DFT results

1. RbZn2InBr6 (space group C2/c): r²SCAN+rVV10 mean Bader basin volume (Rb) 28.1 Å³, mean Bader basin volume (Zn) 13.7 Å³, mean Bader basin volume (In) 34.2 Å³, mean Bader basin volume (Br) 38.5 Å³
2. Ta-Nb-Rh compound TaNb2Rh (space group P42/mmc): DFT (r2SCAN) mean Bader basin volume (Ta) 16.3 Å³, mean Bader basin volume (Nb) 15.3 Å³, mean Bader basin volume (Rh) 21.1 Å³
3. Ag2InGeS4 (space group I-4): DFT (r2SCAN) mean Bader basin volume (Ag) 22.7 Å³, mean Bader basin volume (In) 19.5 Å³, mean Bader basin volume (Ge) 17.2 Å³, mean Bader basin volume (S) 27.5 Å³
4. C14H11ClN2OS (space group P-1): r²SCAN+rVV10 mean Bader basin volume (C) 10.1 Å³, mean Bader basin volume (H) 5.8 Å³, mean Bader basin volume (O) 16.8 Å³, mean Bader basin volume (N) 14.3 Å³, mean Bader basin volume (S) 31.2 Å³, mean Bader basin volume (Cl) 29.4 Å³
5. La2YGaN (space group P4/mmm): DFT (r2SCAN) mean Bader basin volume (La) 24.5 Å³, mean Bader basin volume (Y) 19.0 Å³, mean Bader basin volume (Ga) 39.8 Å³, mean Bader basin volume (N) 15.0 Å³
6. C16H15N3O2 (space group P-1): r²SCAN+rVV10 mean Bader basin volume (C) 9.2 Å³, mean Bader basin volume (H) 6.2 Å³, mean Bader basin volume (O) 16.6 Å³, mean Bader basin volume (N) 13.0 Å³
7. C12H14AgF6N6Sb (space group C2/c): r²SCAN+rVV10 mean Bader basin volume (Ag) 24.4 Å³, mean Bader basin volume (Sb) 8.2 Å³, mean Bader basin volume (C) 8.3 Å³, mean Bader basin volume (N) 12.5 Å³, mean Bader basin volume (H) 5.8 Å³, mean Bader basin volume (F) 16.3 Å³
8. BaIn2Ge2 (barium indium germanide) (space group P-3m1): DFT (r2SCAN) mean Bader basin volume (Ba) 28.5 Å³, mean Bader basin volume (In) 25.9 Å³, mean Bader basin volume (Ge) 31.1 Å³
9. Y3Mn2Ge7 (space group Cmmm): DFT (r2SCAN) mean Bader basin volume (Y) 16.0 Å³, mean Bader basin volume (Mn) 13.6 Å³, mean Bader basin volume (Ge) 22.3 Å³
10. Pt3BBi (space group C2/m): DFT (r2SCAN) mean Bader basin volume (Pt) 18.5 Å³, mean Bader basin volume (B) 6.3 Å³, mean Bader basin volume (Bi) 20.0 Å³
11. V-Mn-In compound V3Mn8In (space group P3m1): DFT (r2SCAN) mean Bader basin volume (V) 13.1 Å³, mean Bader basin volume (Mn) 14.4 Å³, mean Bader basin volume (In) 19.4 Å³
12. Zr-V-Zn compound ZrVZn4 (space group F-43m): DFT (r2SCAN) mean Bader basin volume (Zr) 15.6 Å³, mean Bader basin volume (V) 14.4 Å³, mean Bader basin volume (Zn) 15.4 Å³
13. SrMg6Ag4 (space group P-6m2): DFT (r2SCAN) mean Bader basin volume (Sr) 22.1 Å³, mean Bader basin volume (Mg) 8.8 Å³, mean Bader basin volume (Ag) 42.1 Å³
14. Sc2Pt2Al3Ge (scandium platinum aluminum germanide) (space group Cm): DFT (r2SCAN) mean Bader basin volume (Sc) 11.5 Å³, mean Bader basin volume (Pt) 31.7 Å³, mean Bader basin volume (Al) 9.9 Å³, mean Bader basin volume (Ge) 20.5 Å³
15. C12H10Hg (space group P21/c): r²SCAN+rVV10 mean Bader basin volume (Hg) 27.4 Å³, mean Bader basin volume (C) 11.3 Å³, mean Bader basin volume (H) 6.4 Å³
16. Fe2As2O7·2H2O (space group P21/c): r²SCAN+U mean Bader basin volume (Fe) 9.9 Å³, mean Bader basin volume (H) 2.1 Å³, mean Bader basin volume (As) 7.8 Å³, mean Bader basin volume (O) 15.3 Å³
17. KHo(SO4)2·H2O (space group P21/c): DFT (r2SCAN) mean Bader basin volume (K) 20.3 Å³, mean Bader basin volume (Ho) 12.6 Å³, mean Bader basin volume (H) 2.0 Å³, mean Bader basin volume (S) 3.4 Å³, mean Bader basin volume (O) 15.4 Å³
18. SrMoO4 (strontium molybdenum oxide) (space group P21/c): DFT (r2SCAN) mean Bader basin volume (Sr) 16.8 Å³, mean Bader basin volume (Mo) 10.9 Å³, mean Bader basin volume (O) 16.4 Å³
19. Ba3PAt2 (space group C2/m): r²SCAN+rVV10 mean Bader basin volume (Ba) 31.2 Å³, mean Bader basin volume (P) 44.9 Å³, mean Bader basin volume (At) 56.7 Å³
20. SrCe2Se4 (strontium cerium selenide) (space group I-42d): r²SCAN+rVV10 mean Bader basin volume (Sr) 18.2 Å³, mean Bader basin volume (Ce) 20.8 Å³, mean Bader basin volume (Se) 31.4 Å³
21. Hf-Mn-Co compound Hf3Mn2Co7 (space group R-3m): DFT (r2SCAN) mean Bader basin volume (Hf) 14.0 Å³, mean Bader basin volume (Mn) 12.6 Å³, mean Bader basin volume (Co) 13.6 Å³
22. Sr-Pt-Au-In compound Sr2PtAu3In4 (space group P-4m2): DFT (r2SCAN) mean Bader basin volume (Sr) 20.4 Å³, mean Bader basin volume (Pt) 27.7 Å³, mean Bader basin volume (Au) 29.9 Å³, mean Bader basin volume (In) 22.2 Å³
23. Tl3Ho2TmSe6 (thallium holmium thulium selenide) (space group C2/m): r²SCAN+rVV10 mean Bader basin volume (Tl) 30.2 Å³, mean Bader basin volume (Ho) 16.0 Å³, mean Bader basin volume (Tm) 15.2 Å³, mean Bader basin volume (Se) 33.0 Å³
24. In2HfBr6 (indium hafnium bromide) (space group R-3): r²SCAN+rVV10 mean Bader basin volume (In) 30.8 Å³, mean Bader basin volume (Hf) 12.4 Å³, mean Bader basin volume (Br) 34.9 Å³
25. Mg-In-Bi compound Mg5In6Bi (space group Immm): DFT (r2SCAN) mean Bader basin volume (Mg) 8.7 Å³, mean Bader basin volume (In) 34.7 Å³, mean Bader basin volume (Bi) 36.2 Å³
26. LiIrB (lithium iridium boride) (space group Fddd): DFT (r2SCAN) mean Bader basin volume (Li) 3.5 Å³, mean Bader basin volume (Ir) 23.8 Å³, mean Bader basin volume (B) 9.4 Å³
27. Ca3Pt7Zn2 (space group R-3m): DFT (r2SCAN) mean Bader basin volume (Ca) 13.2 Å³, mean Bader basin volume (Pt) 21.9 Å³, mean Bader basin volume (Zn) 12.2 Å³
28. La2ScRh4P3 (lanthanum scandium rhodium phosphide) (space group P-4m2): DFT (r2SCAN) mean Bader basin volume (La) 19.9 Å³, mean Bader basin volume (Sc) 10.7 Å³, mean Bader basin volume (Rh) 18.5 Å³, mean Bader basin volume (P) 17.5 Å³
29. RbBeScSe3 (space group Cmcm): r²SCAN+rVV10 mean Bader basin volume (Rb) 27.2 Å³, mean Bader basin volume (Be) 2.5 Å³, mean Bader basin volume (Sc) 10.5 Å³, mean Bader basin volume (Se) 36.1 Å³
30. Ca2ZnBiSb (calcium zinc bismuth antimonide) (space group Pmmn): r²SCAN+rVV10 mean Bader basin volume (Ca) 15.3 Å³, mean Bader basin volume (Zn) 20.3 Å³, mean Bader basin volume (Bi) 45.1 Å³, mean Bader basin volume (Sb) 47.2 Å³
31. rhombohedral CdUO4: DFT (r2SCAN) mean Bader basin volume (Cd) 13.9 Å³, mean Bader basin volume (U) 13.6 Å³, mean Bader basin volume (O) 12.0 Å³
32. TlAg2TcCl8 (space group P-1): r²SCAN+rVV10 mean Bader basin volume (Tl) 24.1 Å³, mean Bader basin volume (Ag) 20.3 Å³, mean Bader basin volume (Tc) 12.3 Å³, mean Bader basin volume (Cl) 26.6 Å³